4H-silicon carbide, complex formed by an Al substitutional on Si and a C-on-Si antisite defect, 4H polytype, charge 0, spin 1/2, on the quasi-cubic site of Si and the quasi-cubic site of Si, about C1 symmetry, nucleus: Si with 4 C at 1.86 to 1.94 Å, 1.94 Å from the atom with the most spin | PBEsol on HSE06 geometries | spin density integrated over the atom's Voronoi cell 0.005 electrons
Ga vacancy near the Si<sub>3</sub>N<sub>4</sub> interface on both polar faces of Al<sub>0.25</sub>Ga<sub>0.75</sub>N, 5.8 Å into the Al0.25Ga0.75N from interface 1, the metal face, (0001), of Al0.25Ga0.75N against Si3N4, at a site bonded to 4 N | HSE06 (remark: one site in one model; a metastable level; the defect moves or rebonds away from this site; this method missed its lab check) | thermodynamic charge transition level ε(+3/0) referenced to the Al<sub>0.25</sub>Ga<sub>0.75</sub>N valence band maximum 1.21 eV
the gas-phase protolysis SiBr4 + H2O2 → SiBr3OOH + HBr | ωB97M-V//ωB97X-D3(BJ) | Eckart-barrier tunneling enhancement factor at the highest saddle point at 100 °C 1.1 | Eckart-barrier tunneling enhancement factor at the highest saddle point at 200 °C 1.1 | Eckart-barrier tunneling enhancement factor at the highest saddle point at 300 °C 1 | Eckart-barrier tunneling enhancement factor at the highest saddle point at 400 °C 1
Ni(CO)<sub>4</sub> on Ni/Si-terminated NiSi(111) with 6.9 preadsorbed CO per nm², 1.16 nm² cell | optB88-vdW//rev-vdW-DF2 (remark: the same calculation in rev-vdW-DF2 missed its lab check on clean surfaces; the surface itself rearranges) | adsorption energy (negative values indicate binding) -0.63 eV
indium phosphide, complex formed by a Cd substitutional on In and a Si substitutional on In, charge 0, Cs symmetry, local vibrational mode: the 7th highest of 8 found about its light atoms, in a phonon gap | r²SCAN (remark: its lab check passed, but had no case like this; further local modes may be missing) | harm. freq. 206 1/cm | ω<sub>harm</sub> (defect ²⁸Si → ³⁰Si) 204 1/cm
ScAl [Pm-3m], Cd migration by the vacancy mechanism, on Al's site, paired with a vacancy of Al, rich limits set by the pure elements or spontaneous vacancies, ignoring other compounds | PBEsol on r2SCAN geometries (remark: the same calculation in r2SCAN missed its lab check; the whole cell distorts, so it may depend on the cell's size; an upper bound; diffusion in real samples may be far faster) | Q with thermal equilibrium vacancies (Sc-rich limit) 3.19 eV | Q with thermal equilibrium vacancies (Al-rich limit) 4.12 eV
heavily thallium-doped 4H-SiC (P6_3mc) with 1.56% silicon-site substitution (7.6×10²⁰ cm⁻³), periodic array of neutral dopants, site beside 4 C (hexagonal), at the undoped r2SCAN lattice, site symmetry 3m, no spin-orbit coupling | r²SCAN (remark: not checked against measurements; another form is close in energy, and other methods may prefer it; its carriers are neither clearly free nor bound) | doping-induced conduction band edge shift (aligned at the host cores) 0.064 eV | spectral weight retained by the conduction band edge 97 % | Tl-projected weight of the conduction-band edge 0.8 % | conduction band edge spin splitting (minority minus majority) 0.007 eV
polar orthorhombic (Pca21) Hf0.75Zr0.25O2 with Ti on 6.25% of the cation sites, stress-free, one quasi-random Hf23Zr7Ti2O64 cell, single domain, axis 1 the long one and 3 along the polarization as counted from fluorite | r2SCAN+rVV10 (remark: not checked against measurements) | elastic stiffness constant C<sub>44</sub> 93 GPa | elastic stiffness constant C<sub>55</sub> 90 GPa | elastic stiffness constant C<sub>66</sub> 134 GPa
gaseous GaF2Cl, name: chlorodifluorogallium | binary-encounter-Bethe (BEB) theory on G0W0 levels//ωB97X-D3(BJ) (remark: not checked against measurements) | position of the maximum in the electron ionisation cross-section 98 eV
rhombohedral lanthanum aluminate [R-3c], complex formed by a Ca substitutional on La and a H interstitial, in its lowest form at each charge | HSEsol (remark: rough, as the host's stress is far from linear; not checked against measurements) | pressure coefficient of the (+1/0) transition level relative to the valence band maximum -5 meV/GPa | pressure derivative of the (+1/0) level depth below the conduction-band minimum -6 meV/GPa
an extra Co atom in silicon-rich hydrogenated amorphous silicon nitride (SiN:H) with 13% H, charge +1, Fermi level at mid-gap, mean over cells' lowest sites | PBEsol on r2SCAN geometries (remark: not checked against measurements; the glass is a bond-switching model; the glass settled further in some cells; this method may prefer other sites) | solution energy relative to bulk Co 1.43 eV | dissolution energy with respect to a free Co atom -4.39 eV
m-hafnium oxide, complex formed by a La substitutional on Hf and a La substitutional on Hf, charge -1, spin 1/2, about C1 symmetry | DD-PBE0 on HSE06 geometries (remark: this charge is never the stable one) | total hafnium spin population -0.03 electrons | total lanthanum spin population 0.01 electrons | total oxygen spin population 1.02 electrons
a-SiO<sub>2</sub> terminated by OH at an areal density of 4.1 nm⁻², band of the rock of CH2 bonded to C and N (mixed with the rock of CH3 bonded to C; one mode per cell) at the reacting site after the step O-H* + (O)2Hf(NEtMe)2* → (O)3Hf(NEtMe)* + HNEtMe (earlier: Hf(NEtMe)4 binds at O-H and loses NEtMe as HNEtMe, then the grafted group loses NEtMe as HNEtMe to another O-H), 1.5 nm² cell | r2SCAN+rVV10 (remark: not checked against measurements; one small patch, and a learned potential made the glass; the product may have lower forms) | infrared intensity I<sub>⊥</sub> (per cell, field perpendicular to the surface plane) 5.2 km/mol
amorphous InGaZnO_x (In/Ga/Zn molar ratio 10/1/1), O atom (bonded to 3 In and 1 Zn at 1.98 to 2.25 Å), defect-free, quenched sample 5 | HSE06 on r2SCAN geometries (remark: such values missed their lab check; a learned potential made the glass) | ¹⁷O quadrupole coupling C_Q (eQV_zz/h) -2.77 MHz
substitutional indium (In_Si) near the interface in an amorphous SiO<sub>2</sub>-on-InGaZnO<sub>4</sub> stack, both layers amorphous, 2.1 Å into the amorphous SiO2 from interface 1, at a site bonded to 4 O | TASK (remark: one site in one model; includes a wider rearrangement of the stack; involves a charge at which the stack's own anions bond to each other; not converged with the cell's size; its depth differs with its charge; the same calculation in HSE06 missed its lab check) | U_eff = E(q+1) + E(q−1) − 2E(q) at q = 0 0.29 eV
SiO2 on Si(001), Si atom (bonded to 1 F at 1.61 Å and 3 Si at 2.34 to 2.42 Å; bonded to the added F; 0.7 Å into the Si from the interface) at a Si dangling bond (backed by three Si, a model of the Pb1 centre) with added F (charge 0; at the interface) in a stack | PBEsol ΔSCF on HSE06 geometries (remark: atoms' shifts narrowly missed their lab check; one small model of the interface; the frozen core made Si's shifts 12% too large in test molecules) | Si 2p CLS vs. the same atom with the defect absent 0.93 eV | initial-state term of ΔE<sub>B</sub>(Si 2p) relative to the same atom in the defect-free model 0.82 eV | core-hole screening contribution to the Si 2p shift with respect to the same atom in the absence of the defect 0.11 eV
Ta(110) (clean surface), O atom (in C5MoO5; bonded to C, and to 3 Ta of the surface; one of 3 alike) of the adsorbed product of the step Mo(CO)6 → Mo(CO)5* + CO*, coverage 0.81 per nm² | RPBE ΔSCF on r2SCAN+rVV10 geometries (remark: not checked against measurements; the product may have lower forms) | core-level shift (CLS) of O 1s, after addition of the surface's pre-adsorption work function, with respect to O bound to C in the free hexacarbonylmolybdenum(0) molecule -2.79 eV
wurtzite ZnO [P63mc], Na on Zn's site next to Na on Zn's site, charge -1, spin 1/2, about Cs symmetry, nucleus: O with 2 Zn at 1.98 Å and 2 Na at 2.25 to 2.27 Å, with the most spin | HSE06 | net p-electron spin within the atom's projector augmented-wave sphere 0.688 electrons
amorphous In-Ga mixed oxide with a molar In-to-Ga ratio of 3:1, O atom (bonded to 5 In; to 4 In without the defect; 3.02 Å from the defect) at an O vacancy holding one H (charge -1; as H on metal; the missing O was bonded to 3 In and 1 Ga; nearest metals Ga at 1.7 Å, In at 1.9 Å, In at 2.4 Å, In at 2.5 Å and In at 3.6 Å) | r²SCAN (remark: not checked against measurements; a learned potential made the glass; it may ionize in a larger cell; metals trap two of the electrons, and in HSE06 such forms are almost never as stable as charge +1; without the cell's charged background, about 0.2 eV higher per unit of positive charge; with the core hole its sign may differ) | initial-state O 1s core-level shift (CLS) from the mean O binding energy in the defect-free film -0.10 eV | initial-state O 1s core-level binding energy shift relative to the same atom in the defect-free structure -0.14 eV
reaction Ti(C6H6)2* → Ti(cyclo[CCHCHCHCHCH])(C6H6)* + H* on Si-terminated C54-TiSi2(111) precovered with 1.7 C6H6 per nm², 1.82 nm² cell | rev-vdW-DF2 (remark: this method missed its lab check on clean surfaces' barriers; the barrier may be too low, as DFT didn't follow the whole path) | activation barrier relative to the adsorbed reactant 0.61 eV
Ta- and N-doped o-Hf<sub>0.5</sub>Zr<sub>0.5</sub>O<sub>2</sub> (Pca2₁), Ta on 12.5% of cation sites and N on 6.25% of anion sites, stress-free, one quasi-random Hf14Zr14Ta4O60N4 cell, single domain, axis 1 the long one and 3 along the polarization as counted from fluorite | HSE06 (remark: not checked against measurements) | piezoelectric tensor component e<sub>33</sub> -1.21 C/m² | piezoelectric tensor component e<sub>31</sub> -2.29 C/m² | piezoelectric tensor component e<sub>32</sub> -1.67 C/m² | piezoelectric tensor component e<sub>15</sub> -0.42 C/m² | piezoelectric tensor component e<sub>24</sub> 0.64 C/m²
short-circuited Ir(111)/Hf<sub>0.5</sub>Zr<sub>0.5</sub>O<sub>2</sub>(111)/Ir(111) capacitor with the film in the ferroelectric Pca2_1 phase, 10 cation planes thick, ordered alloy, fcc Ir strained to fit the film, abrupt single-domain model, polarization counted from cubic fluorite | TASK on r2SCAN+rVV10 geometries (remark: the same calculation in r2SCAN+rVV10 missed its lab check; includes any change in the interface's bonding) | electron barrier with polarization pointing away from the electrode minus that with it pointing toward the electrode -0.15 eV
CH<sub>3</sub>CH<sub>2</sub>OH* → CH<sub>2</sub>CH<sub>2</sub>OH* + H* on Mo(110) precovered with 8.9 Cl/nm², 1.12 nm² cell | rev-vdW-DF2 (remark: this method missed its lab check on clean surfaces' barriers; the layer rearranges into a higher form than its reference, and a lower one may exist) | activation barrier relative to the adsorbed reactant 1.75 eV | activation barrier for the back reaction starting from separately adsorbed products 0.75 eV | transition-state energy relative to the gas-phase reactant 1.49 eV
reaction Mo((CH3)3CN)2(N(CH3)2)2* → Mo(CH3C(CH2)(CH3)N)((CH3)3CN)(N(CH3)2)2* + H* on Si-terminated tetragonal MoSi2(112) precovered with 19.4 Mo per nm², 1.65 nm² cell | harmonic transition-state theory on optB88-vdW//rev-vdW-DF2 (remark: the same calculation in rev-vdW-DF2 missed its lab check on clean surfaces' barriers; an adsorbed state may be short-lived; may be too fast, as any rise to the separated fragments isn't counted) | log10(k<sub>f</sub>/s⁻¹) at 200 °C 7.7 | log10(k<sub>f</sub>/s⁻¹) at 300 °C 8.7 | log10(k<sub>f</sub>/s⁻¹) at 400 °C 9.4
amorphous Si<sub>2</sub>N<sub>2</sub>O surface with 1.7 NH<sub>2</sub>/nm², 3.4 OH/nm² and 3.4 NH/nm², etch step (*NH)(*O)SiF2 + HF(g) + H2O(g) → (*NH)SiF3 + *OH + H2O(g) (HF breaking the Si-O back bond, with H2O as the proton's relay; once the site has reacted with 1 HF), at the Si that starts bonded to F at 1.58, F at 1.60, O at 1.62 and N at 1.68 Å, whose 1.62 Å bond breaks, 1.18 nm² cell | rev-vdW-DF2//r2SCAN+rVV10 (remark: not checked against measurements; its edge-sharing tetrahedra may be unusually reactive; one patch of a glass that a learned potential made; one site of one small amorphous model; the surface is metastable, as it has a lower form) | overall reaction energy (isolated reactants to isolated products) -0.34 eV | reaction energy from separated reactants to adsorbed products -0.80 eV
θ-alumina, complex formed by a Hf substitutional on Al and a N substitutional on O, charge -1, spin 1/2, on the Al site with 6 O at a mean 1.93 Å and the O site with 4 Al at a mean 1.93 Å, about Cs symmetry, nucleus: Al with 4 O at 1.75 to 1.80 Å, 2.98 Å from the atom with the most spin, mean of 2 alike | HSE06 (remark: the isotropic part lacks core polarization) | isotropic ²⁷Al HFCC 33.2 MHz | ²⁷Al anisotropic hyperfine constant b (A∥ = a + 2b) 7.81 MHz
CdTe:N (F-43m, N_N = 4.5×10²⁰ cm⁻³, 3.12% of Te sites), periodic array of neutral dopants, at the undoped r2SCAN+rVV10 lattice, no spin-orbit coupling | TASK on r2SCAN geometries (remark: not checked against measurements) | doping-induced valence band edge shift (aligned at the host cores) 0.007 eV | unfolded weight at the valence band edge E<sub>v</sub> 95 % | N-projected weight of the valence-band edge 2.4 % | doping-induced conduction band edge shift (aligned at the host cores) -0.253 eV | spectral weight retained by the conduction band edge 83 % | N-projected weight of the conduction-band edge 3.2 %
amorphous InGaZnO_x (In/Ga/Zn molar ratio 5/1/3), O atom (bonded to 3 In and 1 Zn; 3.97 Å from the defect) at interstitial H (charge -1; as a hydroxyl; nearest metals Zn at 2.6 Å, Zn at 2.6 Å, In at 2.6 Å, In at 2.6 Å and Ga at 2.7 Å) | r²SCAN (remark: not checked against measurements; a learned potential made the glass; metals trap two of the electrons, and in HSE06 such forms are almost never as stable as charge +1; includes a lasting rearrangement of the glass; without the cell's charged background, about 0.2 eV higher per unit of positive charge; with the core hole its sign may differ) | initial-state O 1s core-level shift (CLS) from the mean O binding energy in the defect-free film 0.07 eV | initial-state O 1s core-level binding energy shift relative to the same atom in the defect-free structure 0.12 eV
aqueous complexation of [VO(OH)<sub>3</sub>] by C<sub>4</sub>H<sub>6</sub>O<sub>6</sub> to produce [VO(C<sub>4</sub>H<sub>4</sub>O<sub>6</sub>)(OH)(H<sub>2</sub>O)<sub>2</sub>], ligand, in any protonation state: L-tartrate | ωB97M-V/C-PCM//B3LYP-D4 with no outer waters (remark: not checked against measurements, and ωB97M-V/SMD's mean absolute error on binding constants is 9.3 log units) | log K<sub>eq</sub> at 25 °C -2.2
Hf<sub>0.5</sub>Zr<sub>0.5</sub>O<sub>2</sub> on SiO<sub>2</sub>/Si(001), O atom (bonded to 1 Si at 1.65 Å, 1 Hf at 2.14 Å and 1 Zr at 2.25 Å; 2.8 Å from the defect's centre; 0.8 Å into the amorphous SiO2 from the SiO2/Hf0.5Zr0.5O2 interface nearest the channel's lower face) at an O vacancy (charge 0; 0.1 Å into the amorphous SiO2 from the SiO2/Hf0.5Zr0.5O2 interface nearest the channel's lower face) in a stack | HSE06 ΔSCF (remark: atoms' shifts narrowly missed their lab check; one small model of the interface) | O 1s CLS vs. the same atom with the defect absent 0.01 eV
gaseous MgMe(OH), name: hydroxo(methyl)magnesium | binary-encounter-Bethe (BEB) theory on G0W0 levels//ωB97X-D3(BJ) (remark: not checked against measurements) | σ<sub>ion</sub> (total, electron impact, 70 eV) 8.43 Å² | σ<sub>ion</sub> (total, electron impact, 100 eV) 8.09 Å² | σ<sub>ion</sub> (total, electron impact, 200 eV) 6.33 Å² | σ<sub>ion</sub> (total, electron impact, 500 eV) 3.68 Å² | σ<sub>ion</sub> (total, electron impact, 1000 eV) 2.22 Å²
iridium monosilicide [Pnma], Al diffusing by the vacancy mechanism, on Si's site, paired with a vacancy of Si, axes b < a < c | optB86b-vdW on r2SCAN geometries (remark: not checked against measurements) | binding energy of the solute–vacancy pair (positive values mean binding) 0.12 eV